Calculated properties

Q: What does r²SCAN+rVV10 give for near-interface V_O for SiO₂ on the polar c-plane faces of 4H-SiC (5.2 Å into the amorphous SiO2 from interface 1, the Si face, (0001), of 4H-SiC against SiO2, total charge 0, reaction: Si-Si + NH3 → Si-NH2 + H-Si) (remark: one path at one site in one model; an end point may not be fully relaxed; not checked against measurements)?
A: The formation energy of the final state from the neutral site and gas-phase NH₃ is -1.73 eV.